DFT results

crystal, space group, system, method, result
Pd₄AlGa₃, #229, -, DFT (PBEsol), "near-Fermi-level density of states (DOS, window half-width ≈ 0.4 eV) 0.353 states/eV per atom; highest Γ-point phonon frequency of the simulation cell 246.2 cm-1"
SrTaP₂O₈, #12, biaxially strained by -1% in the (001) plane, DFT-LDA, "near-Fermi-level density of states (DOS, window half-width ≈ 0.4 eV) 0.431 states/eV per atom"
PdCu, #166, -, HISS, "near-Fermi-level density of states (DOS, window half-width ≈ 0.4 eV) 0.249 states/eV per atom"
Zr3Ti5N4, Imm2, -, SG4, "near-Fermi-level density of states (DOS, window half-width ≈ 0.4 eV) 0.534 states/eV per atom; Zr₂N–Ti₂N mixing energy (P42/mnm endmembers as reference) 42.17 meV per atom"
HfTa₃In₈, #139, -, r²SCAN+SOC, "near-Fermi-level density of states (DOS, window half-width ≈ 0.4 eV) 0.418 states/eV per atom"
Y₃Ru₂In, #123, -, DFT (PBEsol), "near-Fermi-level density of states (DOS, window half-width ≈ 0.4 eV) 0.549 states/eV per atom"
Ga₃N₂Sb, #8, -, DFT (r2SCAN), "near-Fermi-level density of states (DOS, window half-width ≈ 0.4 eV) 0.168 states/eV per atom"
RuTaO4, I41md, -, DFT (r2SCAN), "near-Fermi-level density of states (DOS, window half-width ≈ 0.4 eV) 0.222 states/eV per atom; spin polarization near EF -43.13 %; maximum local spin moment 0.665 Bohr magnetons"
Hf₆C, #162, -, r²SCAN+SOC, "near-Fermi-level density of states (DOS, window half-width ≈ 0.4 eV) 0.699 states/eV per atom"
Y₆P₃TeS₂, #12, "+2.25% shear, axes [100] and [010]", DFT (PBEsol), "near-Fermi-level density of states (DOS, window half-width ≈ 0.4 eV) 0.331 states/eV per atom; E(ε) − E(0) 2.130 meV per atom; σ_shear 1.339 GPa"
rocksalt HgO, #225, -, DFT (PBEsol), "near-Fermi-level density of states (DOS, window half-width ≈ 0.4 eV) 0.365 states/eV per atom; highest Γ-point phonon frequency of the simulation cell 308.1 cm-1"
In₂NSb, #156, in the In₂NAs lattice, GAM, "near-Fermi-level density of states (DOS, window half-width ≈ 0.4 eV) 0.247 states/eV per atom"